DFT results

* shandite-type Co3Sn2S2: r2SCAN meta-GGA formation energy -0.3 eV/atom